DFT results

PET-OMat-S (machine-learned potential) predicts that MnCo<sub>2</sub>Zn in Fm-3m has a volume of 11.3 Å³ per atom.